First-principles data

C14H14MnN4O4 (Iba2) by r2SCAN+rVV10 => minimum manganese–oxygen bond distance d_min 2.10 Å
Sc2Pt2Ga3Ge (Cm) by r2SCAN => minimum gallium–germanium bond distance d_min 2.54 Å, minimum platinum–germanium bond distance d_min 2.54 Å, minimum platinum–gallium bond distance d_min 2.55 Å, minimum scandium–platinum bond distance d_min 2.79 Å
ZrNb2Al (P4/mmm) by r2SCAN => Nb–Nb nearest-neighbor distance 2.84 Å, minimum zirconium–aluminum bond distance d_min 2.84 Å
ScMnFeB2 (I-4m2) by r2SCAN => B–B nearest-neighbor distance 1.84 Å, minimum iron–boron bond distance d_min 2.18 Å, minimum manganese–boron bond distance d_min 2.18 Å, minimum scandium–boron bond distance d_min 2.58 Å
Tl2TmYSe4 (P2/m) by r2SCAN+rVV10 => minimum thulium–selenium bond distance d_min 2.83 Å, minimum yttrium–selenium bond distance d_min 2.86 Å, minimum thallium–selenium bond distance d_min 3.27 Å
NaPuSnBr6 (P-31c) by r2SCAN+rVV10 => minimum plutonium–bromine bond distance d_min 2.87 Å, minimum sodium–bromine bond distance d_min 2.91 Å, minimum tin–bromine bond distance d_min 2.97 Å
CoPd9Pt2 (P4/mmm) by r2SCAN => minimum cobalt–palladium bond distance d_min 2.71 Å, Pd–Pd nearest-neighbor distance 2.71 Å, minimum palladium–platinum bond distance d_min 2.75 Å
Sc2MgGaN (P4/mmm) by r2SCAN => minimum magnesium–nitrogen bond distance d_min 2.10 Å, minimum scandium–nitrogen bond distance d_min 2.19 Å, minimum scandium–gallium bond distance d_min 3.04 Å